crystal	space group	method	result
YCuZnGe₂ (yttrium copper zinc germanide)	I4̄m2	r²SCAN	4d-projected electron count per Y site in the occupied bands 2.3; barycentre of the filled part of the Y 4d band referenced to the Fermi energy -3.14 eV; 3d-projected electron count per Cu site in the occupied bands 9.7; barycentre of the filled part of the Cu 3d band referenced to the Fermi energy -3.89 eV; 3d-projected electron count per Zn site in the occupied bands 9.9; barycentre of the filled part of the Zn 3d band referenced to the Fermi energy -8.39 eV
GeO₂	Pbcn	r²SCAN	4s-projected electron count per Ge site in the occupied bands 0.6; occupied Ge 4s band center relative to the valence band maximum -8.23 eV; 4p-projected electron count per Ge site in the occupied bands 1.0; occupied Ge 4p band center relative to the valence band maximum -5.01 eV; 2p-projected electron count per O site in the occupied bands 5.0; occupied O 2p band center relative to the valence band maximum -3.09 eV
CuNi₅Te₈ (copper nickel telluride)	F4̄3m	r²SCAN	5p-projected electron count per Te site in the occupied bands 4.3; barycentre of the filled part of the Te 5p band referenced to the Fermi energy -3.76 eV
Ca2VO3	P-3m1	r2SCAN+U	3d-projected electron count per V site in the occupied bands 3.5; occupied V 3d band center relative to the valence band maximum -1.18 eV; 2p-projected electron count per O site in the occupied bands 5.3; occupied O 2p band center relative to the valence band maximum -4.11 eV
MnPd₇ intermetallic	Cmmm	r²SCAN	3d-projected electron count per Mn site in the occupied bands 5.4; barycentre of the filled part of the Mn 3d band referenced to the Fermi energy -2.80 eV; 4d-projected electron count per Pd site in the occupied bands 9.3; barycentre of the filled part of the Pd 4d band referenced to the Fermi energy -2.59 eV
Gd₃Mg₃InGa₂ intermetallic	P6̄2m	r²SCAN	5d-projected electron count per Gd site in the occupied bands 2.2; barycentre of the filled part of the Gd 5d band referenced to the Fermi energy -1.88 eV; 4f-projected electron count per Gd site in the occupied bands 7.0; barycentre of the filled part of the Gd 4f band referenced to the Fermi energy -5.73 eV; 5s-projected electron count per In site in the occupied bands 1.4; barycentre of the filled part of the In 5s band referenced to the Fermi energy -6.21 eV
BaU₂B₂O₁₀	C2/m	r²SCAN	2p-projected electron count per B site in the occupied bands 1.0; occupied B 2p band center relative to the valence band maximum -4.36 eV; 2p-projected electron count per O site in the occupied bands 4.6; occupied O 2p band center relative to the valence band maximum -2.38 eV
SrCaMgSi₂O₇	P2₁	r²SCAN	3p-projected electron count per Si site in the occupied bands 0.9; occupied Si 3p band center relative to the valence band maximum -3.47 eV; 2p-projected electron count per O site in the occupied bands 5.3; occupied O 2p band center relative to the valence band maximum -1.93 eV
C14H9BrN4O	C2/m	r2SCAN+rVV10	2p-projected electron count per N site in the occupied bands 3.3; occupied N 2p band center relative to the valence band maximum -4.22 eV; 4p-projected electron count per Br site in the occupied bands 5.0; occupied Br 4p band center relative to the valence band maximum -2.41 eV
Nd₄Si₂O₇S₃	I4₁/amd	r²SCAN	3p-projected electron count per S site in the occupied bands 4.8; occupied S 3p band center relative to the valence band maximum -1.49 eV
Ba4ZnAl3	Pmm2	r²SCAN	5p-projected electron count per Ba site in the occupied bands 6.0; barycentre of the filled part of the Ba 5p band referenced to the Fermi energy -14.27 eV; 3d-projected electron count per Zn site in the occupied bands 10; barycentre of the filled part of the Zn 3d band referenced to the Fermi energy -7.34 eV; 3p-projected electron count per Al site in the occupied bands 3.1; barycentre of the filled part of the Al 3p band referenced to the Fermi energy -1.52 eV
PdPt₁₄As (palladium platinum arsenide)	Amm2	r²SCAN	4p-projected electron count per As site in the occupied bands 3.2; barycentre of the filled part of the As 4p band referenced to the Fermi energy -5.47 eV
C₇H₄INO₄	P2₁/c	r2SCAN+rVV10	2p-projected electron count per C site in the occupied bands 2.5; occupied C 2p band center relative to the valence band maximum -5.29 eV; 1s-projected electron count per H site in the occupied bands 0.6; occupied H 1s band center relative to the valence band maximum -6.52 eV; 2p-projected electron count per O site in the occupied bands 4.4; occupied O 2p band center relative to the valence band maximum -4.26 eV
MgAs₂Se₄	R3̄m	r2SCAN+rVV10	4s-projected electron count per As site in the occupied bands 2.0; occupied As 4s band center relative to the valence band maximum -10.24 eV; 4p-projected electron count per As site in the occupied bands 2.7; 4p-projected electron count per Se site in the occupied bands 4.6; occupied Se 4p band center relative to the valence band maximum -2.79 eV
K2Ga2O(BO3)2	P321	r²SCAN	2p-projected electron count per B site in the occupied bands 1.0; occupied B 2p band center relative to the valence band maximum -3.97 eV; 2p-projected electron count per O site in the occupied bands 5.0; occupied O 2p band center relative to the valence band maximum -2.22 eV
Ba₂Sn₃Bi₄ intermetallic	P1̄	r2SCAN+rVV10	6s-projected electron count per Bi site in the occupied bands 1.8; barycentre of the filled part of the Bi 6s band referenced to the Fermi energy -10.62 eV; 6p-projected electron count per Bi site in the occupied bands 3.5; barycentre of the filled part of the Bi 6p band referenced to the Fermi energy -2.11 eV